DFT-r2SCAN predicts that ZrFeRh$_{4}$Zn$_{2}$ in No. 123 has a Zr 4d partial density of states at the Fermi level per eV per Zr atom of 0.20, a Fe 3d partial density of states at the Fermi level per eV per Fe atom of 0.14, a Rh 4d partial density of states at the Fermi level per eV per Rh atom of 0.13 and a Zn 3d partial density of states at the Fermi level per eV per Zn atom of 0.006. DFT-r2SCAN gives Zr$_{2}$AlGe in No. 11 a ħω_p of 3.58 eV, a v$_{F}$,rms of 4.66 ×10⁵ m/s, a λ × ρ$_{0}$ of 18.3 ×10⁻¹⁶ Ω m², an ω$_{p}$,min of 2.56 eV, an ω$_{p}$,max of 4.80 eV and a resistivity × MFP along the best axis of 10.2 ×10⁻¹⁶ Ω m². r2SCAN+rVV10 shifted to the HSE06 gap gives C16H23N3O6 in P1 a refractive index at 589 nm for light polarized at 51° to a of 1.56, a refractive index for 589 nm light polarised at an angle of 45° to the b-axis of 1.76 and a 589 nm refractive index for polarization 35° off the c-axis of 2.04. DFT-r2SCAN gives LaHgSi in No. 63 an unscreened Drude plasma frequency ħω_p of 4.23 eV, a lowest bare plasma energy over all polarisations of 3.27 eV, a first (lowest) plasmon energy of 12.21 eV, a plasmonic FOM (−Re ε/Im ε) at 633 nm of 0.21, a solar absorptivity of the opaque material of 41 % and a visible transmittance T$_{vis}$ at a film thickness of 10 nm of 24 %. DFT-r2SCAN predicts that CsRb3Hg2Pb2 in Pm has a mean Cs Bader volume of 45.0 Å³, a mean Rb Bader volume of 35.5 Å³, a mean Hg Bader volume of 43.9 Å³ and a mean Pb Bader volume of 57.6 Å³. DFT-r2SCAN predicts that SrBOF$_{3}$ in No. 14 has a volume per atom of 11.6 Å3/atom. r2SCAN shifted to the HSE06 gap predicts that SrMgF4 in P21 has a n$_{∞}$ of 1.43, an electronic dielectric constant of 2.05, a real part of the complex refractive index at 589 nm of 1.44, a Δn (long-wavelength limit) of 0.014, an optical birefringence at 589 nm of 0.014 and an Abbe number V$_{d}$ of 120. DFT-r2SCAN predicts that Ca$_{3}$MgAl$_{8}$ in No. 160 has a mean Ca Bader volume of 14.3 Å³, a mean Mg Bader volume of 8.1 Å³ and a mean Al Bader volume of 24.4 Å³. DFT-r2SCAN predicts that Gd$_{2}$Ir$_{3}$Ge$_{5}$ in No. 72 has a formation energy of -0.77 eV/atom. DFT-r2SCAN predicts that SrCuAtO$_{6}$ in No. 149 has a splitting between the top valence band and the next same-spin band of 0.01 eV. DFT-r2SCAN gives Sc2Rh5CuB2 in P4/mbm a V$_{zz}$(Sc) of -2.06 ×10²¹ V/m², an EFG asymmetry parameter η at the Sc site of 0.90, a Sc quadrupolar coupling constant C$_{Q}$ (absolute value) of 10.9 MHz, a highest-frequency Sc NQR line of 2.14 MHz, a V$_{zz}$(Cu) of 0.99 ×10²¹ V/m² and an EFG asymmetry parameter η at the Cu site of 0.00. DFT-HSE06 gives Gd2TiO5 in Pnma a calculated band-gap energy of 5.14 eV.